4H-CSi, Fe at the C position, 4H, C k site, neutral charge state, off-site Fe (interstitial–vacancy-like), defect concentration 1×10²⁰ cm⁻³, 300 K, RTA; r2SCAN + T-matrix and Boltzmann transport (remark: this method missed its lab check); phonon frequency at 50% cumulative lattice thermal conductivity 2.4 THz; phonon mean free path Λ corresponding to a normalized cumulative thermal conductivity of 50% 2000 nm
cubic diamond (C), Fe interstitial, defect conc. 1E20/cm³, zero charge, 2 unpaired e⁻, temp. 300 K, relaxation-time approx.; HSE06 (partly with r2SCAN force constants) + T-matrix and Boltzmann transport (remark: the same calculation in r2SCAN missed its lab check; leaves out scattering by the defect's spin or reorientation; from a small supercell, whose images affect the defect strongly); phonon frequency at 50% cumulative lattice thermal conductivity 3.3 THz; phonon mean free path Λ corresponding to a normalized cumulative thermal conductivity of 50% 2000 nm
GaP, P vacancy, charge state +3, free-carrier scattering neglected, defect concentration 1 × 10²⁰ cm⁻³, T = 300 K, RTA; PBEsol (partly with r2SCAN force constants) + T-matrix and Boltzmann transport (remark: the same calculation in r2SCAN missed its lab check on dopants that give free carriers; the defect's scattering is probably a little low; a lower structure may have been missed; this charge state may not be the stable one); phonon frequency at 50% cumulative lattice thermal conductivity 1.2 THz; phonon mean free path Λ corresponding to a normalized cumulative thermal conductivity of 50% 400 nm
cubic BP, As at the B position, 1e20 neutral defects per cm³ at 300 K, in the relaxation time approximation; PBEsol (partly with r2SCAN force constants) + T-matrix and Boltzmann transport (remark: the same calculation in r2SCAN missed its lab check; rough, as its electronic state depends on the k-points); phonon frequency at 50% cumulative lattice thermal conductivity 4.8 THz; phonon mean free path Λ corresponding to a normalized cumulative thermal conductivity of 50% 120 nm
GaN, Cu interstitial, charge state +1, free-carrier scattering neglected, defect concentration 1 × 10²⁰ cm⁻³, T = 300 K, RTA; PBEsol (partly with r2SCAN force constants) + T-matrix and Boltzmann transport (remark: the same calculation in r2SCAN missed its lab check on dopants that give free carriers; the defect's scattering is probably a little low); phonon frequency at 50% cumulative lattice thermal conductivity 1.9 THz; phonon mean free path Λ corresponding to a normalized cumulative thermal conductivity of 50% 930 nm
alpha-Al<sub>2</sub>O<sub>3</sub>, Cl at the O position, charge state +1, free-carrier scattering neglected, defect concentration 1 × 10²⁰ cm⁻³, T = 300 K, RTA; HSE06 (partly with r2SCAN force constants) + T-matrix and Boltzmann transport (remark: the same calculation in r2SCAN missed its lab check on dopants that give free carriers; the defect's scattering is probably a little low); phonon frequency at 50% cumulative lattice thermal conductivity 4.4 THz; phonon mean free path Λ corresponding to a normalized cumulative thermal conductivity of 50% 61 nm
InP, O at the P position, charge state -1, free-carrier scattering neglected, defect concentration 1 × 10²⁰ cm⁻³, T = 300 K, RTA; PBEsol (partly with r2SCAN force constants) + T-matrix and Boltzmann transport (remark: the same calculation in r2SCAN missed its lab check on dopants that give free carriers; the defect's scattering is probably a little low; from a small supercell, whose images affect the defect strongly); phonon frequency at 50% cumulative lattice thermal conductivity 1.2 THz; phonon mean free path Λ corresponding to a normalized cumulative thermal conductivity of 50% 470 nm
MgO (space group Fm-3m), Zn on Mg's site, neutral, 1e20 defects/cm³, 300 K, relaxation-time approximation; HSE06 (partly with r2SCAN force constants) + T-matrix and Boltzmann transport (remark: the same calculation in r2SCAN missed its lab check); phonon frequency at 50% cumulative lattice thermal conductivity 6.7 THz; phonon mean free path Λ corresponding to a normalized cumulative thermal conductivity of 50% 29 nm
rhombohedral GaInO<sub>4</sub>Zn (space group R3m, #160), Sb at the Zn position, ordered structure, +3 charge state, defect concentration 1×10²⁰ cm⁻³, 300 K, RTA, electron-phonon scattering neglected; HSE06 (partly with r2SCAN force constants) + T-matrix and Boltzmann transport (remark: the same calculation in r2SCAN missed its lab check on dopants that give free carriers; the defect's scattering is probably a little low; the real, disordered material conducts heat much less well); phonon frequency at 50% cumulative lattice thermal conductivity 1.3 THz; phonon mean free path Λ corresponding to a normalized cumulative thermal conductivity of 50% 240 nm
AsGa, W at the Ga position, defect density 1e20 cm-3, +1 charge state, 2 unpaired spins, 300 K, BTE-RTA, electron-phonon scattering not included; PBEsol (partly with r2SCAN force constants) + T-matrix and Boltzmann transport (remark: the same calculation in r2SCAN missed its lab check on dopants that give free carriers; the defect's scattering is probably a little low; leaves out scattering by the defect's spin or reorientation); phonon frequency at 50% cumulative lattice thermal conductivity 1.3 THz; phonon mean free path Λ corresponding to a normalized cumulative thermal conductivity of 50% 190 nm
zinc-blende Ge<sub>0.5</sub>Si<sub>0.5</sub> (space group F-43m, #216), Mn at the Ge position, ordered model, charge state 0, 3 unpaired spins, defect density 1e20 cm^-3, relaxation time approximation at 300 K; PBEsol (partly with r2SCAN force constants) + T-matrix and Boltzmann transport (remark: the same calculation in r2SCAN missed its lab check; leaves out scattering by the defect's spin or reorientation; rough, as its electronic state depends on the k-points; the real, disordered material conducts heat much less well); phonon frequency at 50% cumulative lattice thermal conductivity 2.8 THz; phonon mean free path Λ corresponding to a normalized cumulative thermal conductivity of 50% 88 nm
cubic AsB, N at the As position, 1e20 neutral defects per cm³ at 300 K, in the relaxation time approximation; PBEsol (partly with r2SCAN force constants) + T-matrix and Boltzmann transport (remark: the same calculation in r2SCAN missed its lab check); phonon frequency at 50% cumulative lattice thermal conductivity 3.4 THz; phonon mean free path Λ corresponding to a normalized cumulative thermal conductivity of 50% 390 nm
α-Ga<sub>2</sub>O<sub>3</sub>, Al at the Ga position, 1e20 neutral defects per cm³ at 300 K, in the relaxation time approximation; HSE06 (partly with r2SCAN force constants) + T-matrix and Boltzmann transport (remark: the same calculation in r2SCAN missed its lab check); phonon frequency at 50% cumulative lattice thermal conductivity 2.6 THz; phonon mean free path Λ corresponding to a normalized cumulative thermal conductivity of 50% 60 nm